According to r²SCAN+D3(BJ), ordered InAs0.5Sb0.5 (space group P-4m2, No. 115) has an elastic stiffness c44 of 31.80 GPa, an isotropic Poisson ratio (VRH) of 0.296, a theoretical Vickers hardness (Hv, empirical model) of 3.679 GPa, a longitudinal sound speed in the polycrystalline material of 3.861 km/s, a transverse sound velocity vt of the polycrystalline aggregate of 2.077 km/s and a Debye temperature derived from elastic moduli of 219.0 K.
Measurements on AlAs (F-43m) find a density of 3.7 g/cm³. At the DFT (PBEsol) level, WZ AlAs shows a crystallographic density Dx of 3.692 g/cm³, a nearest-neighbor distance averaged over all atoms of 2.457 angstrom, an a-axis lattice constant of 4.008 angstrom, a unit-cell edge length c of 6.588 angstrom and a ⟨dNN⟩ (As site, 4-fold coordination) of 2.460 angstrom.